First-principles data

Within DD-r2SCANH with spin-orbit coupling, Zn₂BiNa₃O₆ (C2/m) is found to have a minimum direct energy gap less the fundamental gap with the dielectric-dependent hybrid DD-r²SCANH of 0.08 eV.
Li₃ScB₂O₆ (P2₁/c) was studied in DD-r2SCANH, where its minimum direct energy gap less the fundamental gap with the dielectric-dependent hybrid DD-r²SCANH equals 0.05 eV.